formula	symmetry	case	experimental value	functional	result
Hg2CdTe2S	Cmc21	temperature: 300	-	Boltzmann equation in the hybrid HSE06	average κL at room temperature (HSE06, BTE) 0.967 W/m-K; smallest eigenvalue of κ_lat (HSE06, phonon BTE, T = 300 K) 0.88 W/m-K; κL,max/κL,min at room temperature (HSE06, BTE) 1.24; average fractional linewidth Γ/ω at room temperature from the HSE06 phonon BTE 4.81 %; relative coherence contribution to the lattice thermal conductivity at room temperature (BTE, HSE06) 7.65 %
monoclinic CsCo₃O₆	No. 12	-	-	DFT-r2SCAN	G 31 GPa; Young's modulus of elasticity 82 GPa
triclinic Ca₂TiSnSi₂O₁₀	No. 2	-	-	DFT-HSE06	calculated Eg 5.11 eV
half-Heusler TaRuSb	-	-	-	Meep, on r2SCAN with the gap of HSE06	ER of the wire-grid polarizer (WGP) at 365 nm 52.6 dB; transmission of the wire grid at 365 nm 56 %
hexagonal BaPtBi	No. 187	-	-	DFT-PBEsol	ΔHf -0.74 eV per atom
NaFeO2	P63/mmc	-	NaFeO2 (phase not stated): density = 4.05 g/cm³	r2SCAN+U	mass density 4.31 g/cm3; formation energy ΔEcp relative to the most competing phases 15 meV atom⁻¹
Bi2O2Se	I4/mmm	-	-	DFT-r2SCAN	electron-phonon coupling strength calculated with r2SCAN for 0.1 added electrons per atom 0.60; r2SCAN logarithmically averaged phonon energy ħω_log with 0.1 added electrons per atom 14.1 meV; superconducting Tc from an anisotropic r2SCAN calculation with 0.1 extra electrons/atom 3.3 K; Tc at 0.1 e/atom electron doping (r2SCAN) 3.2 K
tetragonal Mn₃Co₄Ga	No. 139	-	-	DFT-r2SCAN	cell volume per atom 11.4 Å³ per atom
monoclinic KNbAs₂O₈	No. 14	-	-	DFT-r2SCAN	magnetization M 0.00 Bohr magnetons per atom
monoclinic Co₃(C₂O₄)(SeO₃)₂	No. 12	-	-	r2SCAN+U	largest atomic magnetic moment 2.62 μB; μ0M 0.00 T; ferromagnetic stabilization energy relative to the lowest competing magnetic order -11 meV per magnetic atom
monoclinic Ba₈In₂Ga	No. 12	-	-	DFT-PBEsol	mass density 5.00 g/cm3; formation energy ΔEcp relative to the most competing phases 14 meV atom⁻¹; D(EF) 0.95 per eV per atom
trigonal La₂RhBr₂ (0001)	No. 164	-	-	r2SCAN+D4	workfunction 4.76 eV
tetragonal AgGa₅S₈ (120)	No. 81	-	-	DFT-r2SCAN	surface energy per unit area 0.53 J m-2
cubic Tl₂PbO₄ (111)	No. 227	-	-	DFT-r2SCAN	ionization potential (IP) 4.92 eV
cubic YbNi₂	No. 227	-	-	DFT-r2SCAN	largest atomic magnetic moment 0.27 μB; μ0M 0.17 T; absolute value of the spin polarization at EF 70 %; ferromagnetic stabilization energy relative to the lowest competing magnetic order 5 meV per magnetic atom
trigonal Li₂ThN₂	No. 147	without spin polarization	-	DFT-r2SCAN	ΔHf -1.21 eV per atom